formula, space group, case, theory, remark, result
Cu(Me-amd) adsorbed on Al-terminated θ-CuAl2(001) precovered with 2.2 Me-amd per nm², -, "1.83 nm² cell, Me-amd: N,N'-dimethylacetamidinate", r2SCAN+rVV10//rev-vdW-DF2, the same calculation in rev-vdW-DF2 missed its lab check on clean surfaces; the surface itself rearranges; it may split as it lands; the layer has a lower arrangement that the search missed, adsorption energy (negative values indicate binding) -4.83 eV
additional Ti atom in carbon-doped oxide (SiCOH) with one methyl per Si atom, -, "defect charge +2, E_F at mid-gap, mean over cells (lowest-energy site in each)", PBEsol on r2SCAN geometries, not checked against measurements; the glass is a bond-switching model, E_sol vs. bulk Ti 3.06 eV; solution energy referenced to the isolated Ti atom -2.76 eV
H3O⁺-promoted acid hydrolysis of the Si-Cl bond of the halogen-etched Si model cluster Si(SiH3)3-Cl in water, -, "with 1 more explicit water and 1 M etchant, direct path bypassing any adduct", LC-ωPBE-D3(BJ)/SMD//B3LYP-D4, "this method missed its lab check; with so few waters the separated reactants lie too high, so the etchant seems too reactive", Gibbs free energy of the reactant complex relative to the separated reactants at 25 °C 34.3 kJ/mol
"chlorinated α-Al2O3(0001), with 5.1 terminal Cl and 5.1 bridging OH per nm²", -, "recoil ejection of Cl from the surface, individual trajectory of chlorine recoiling perpendicularly outward from the very top of the slab, initial kinetic energy 6.463 eV, 1 Cl–Al bond to the surface, 0 K, 1.37 nm² cell", r2SCAN molecular dynamics, -, restoring force on the chlorine atom at t = 8.8 fs 3.21 eV/Å; restoring force on the chlorine atom at t = 19.3 fs 2.92 eV/Å; restoring force on the chlorine atom at t = 31.3 fs 2.33 eV/Å; restoring force on the chlorine atom at t = 47.8 fs 1.35 eV/Å; restoring force on the chlorine atom at t = 67.3 fs 0.70 eV/Å
crystalline InGaZnO4 (R3m) containing 4.9×10²⁰ cm⁻³ of substitutional W on 4% of the Ga positions, -, "Ga/Zn layer-ordered crystal, charge-neutral dopants repeated periodically, cell at the pristine-host r2SCAN lattice, dopant site 3m, spin-orbit omitted", LAK on r2SCAN geometries, "not checked against measurements; another form is close in energy, and other methods may prefer it", "electron–dopant coupling strength (RMS matrix element × cell volume, Δk = 0.50 Å⁻¹, 0.80 eV from the CB edge) 8 eV Å³"
rutile TiO2, P42/mnm, "Ru on Ti's site, net spin 2 μB at charge +2 and 3 μB at charge +1", r2SCAN meta-GGA, depends on the cell's size; such energies were too low in their lab check, vertical photoluminescence energy for electron capture at charge +2 1.46 eV
clean Co(0001), -, "surface Co atom (bonded to 9 Co, and to Si of the adsorbate; level with the adsorbate-free surface's top heavy atom) beside reacted SiMe3(NHSiMe3) (split into C5H16NSi2 (on Co) and CH3 (on Co)), θ = 0.68 nm⁻²", RPBE ΔSCF on r2SCAN+rVV10 geometries, "its lab check passed, but had no case like this; other products may be lower; about the mean of a spin-split line", Co 2p3/2 chemical shift referenced to the substrate's own Co 2p3/2 line -0.03 eV
(100) LiF, -, "ligand transfer F* + SiHCl3 → Cl* + SiHFCl2, which hands Cl to a top Li atom (originally bonded to 5 F), 1.18 nm² slab cell", r2SCAN+rVV10, the saddle may be that of another motion, ZPE correction to the activation energy from the adsorbed state 0.02 eV; ZPE correction to the transition-state energy (vs. separated reactants) 0.03 eV
P diffusion along the coincidence interface of Cu(111) with bcc Ta(110), -, "14:10 surface cells in registry, relative rotation 10.2°, tantalum strained by 3.1% and -2.7%", RPBE, the same calculation in r2SCAN missed its lab check; an idealized interface, migration energy of the substitutional phosphorus–copper vacancy complex along [-101] 0.95 eV; migration energy of the substitutional phosphorus–copper vacancy complex along [1-21] 0.95 eV; E_m^[-101] (P interstitial/interstitialcy) 1.72 eV; E_m^[1-21] (P interstitial/interstitialcy) 1.72 eV
single Bi adatom on uncoated NiAl(110), -, -, RPBE, the same calculation in r2SCAN+rVV10 missed its lab check on metal adatoms, atomic adsorption energy with respect to the isolated atom (negative means binding) -2.713 eV
H-terminated Si(100)-(2×1) (one H per dimer atom), -, "band of the bend of SiH bonded to three Si (8 modes per cell) at the reacting site before the step Si-H* + Mo(NtBu)2(NMe2)2 → Si-Mo(NtBu)2(NMe2)* + HNMe2, 1.2 nm² per periodic cell", r2SCAN+rVV10, -, ω_harm (intensity-weighted mean) 620 cm-1; harmonic frequency of the deuterated isotopologue (D replacing H) 458 cm-1
monoclinic HfO2, -, "vanadium replacing Hf, charge +2, spin 1/2, about C1 symmetry, nucleus: O with 3 Hf at 2.05 to 2.14 Å, 2.55 Å from the atom with the most spin", DD-PBE0 on HSE06 geometries, "a lower, rearranged state exists", isotropic ¹⁷O HFCC -16.8 MHz; anisotropic ¹⁷O hyperfine coupling constant b (A∥ = a + 2b) -19.9 MHz; e²qQ/h for ¹⁷O -1.20 MHz; spin-up minus spin-down electron count in the atom's Voronoi cell 0.118 electrons